Computed values

compound	symmetry	system	method	remark	calculated energy gap [eV]	measured
Hf2MoWO10	Pm	-	PBE0	-	2.80	-
Cl5 K2 Ni1	I4mm, no. 107	-	HSE06	-	1.68	-
ScPdAu4	-	(010) film, about 9 Å thick (on the ordered crystal's own axes)	vdW-DF3-opt2	-	0.00	-
Au1 Fe1 La3	C2/m, no. 12	-	HSE06	-	0.00	-
Be1 Te2 Zn1	Pna2₁, no. 33	(010) facet, 16.5 Å thick layer	rSCAN	-	2.34	-
PuIr2Si2	P4/nmm	-	optB86b-vdW+SOC	not the ground state	0.00	-
Ag12 Au4 Fe1 Mn1	P1̄, no. 2	-	PBEsol	-	0.00	-
Ag4 Cu1	P4/nmm, no. 129	(101) facet, 11.3 Å thick layer	AM05	-	0.00	-
Mg2Zn4Se2S3Te	Cm	-	r2SCAN	-	1.57	-
Hf1 N2 Zr3	Amm2, no. 38	(010) facet, 3.8 Å thick layer	HSEsol	-	0.00	-
Hf1 P2 Sb2 Zr3	P3m1, no. 156	-	HSE06	-	0.00	-
strontium iron niobate	P2₁/c, no. 14	(010) facet, 11.1 Å thick layer	HSE06	not the ground state	2.82	bulk Sr2FeNbO6 (cubic double perovskite, Fm-3m): band gap 2.06 eV
Ge1 Ni3 Si2	-	film, in (001) orientation,, thickness ≈ 8 Å, indexed as {101} in the underlying tetragonal cell, Pt substituted for the outermost Ni	LDA	-	0.00	-
Co1 Sc1 Si2 Ti1	C2/m, no. 12	(010) facet, 3.9 Å thick layer	HSE06	-	0.00	-
perovskite rubidium manganese fluoride	-	-	DD-RSH-CAM	not the ground state	8.20	-
C2 Ga2 Mn1 Mo3	P3m1, no. 156	(112̄0) facet, 7.5 Å thick layer	HSE06	-	0.00	-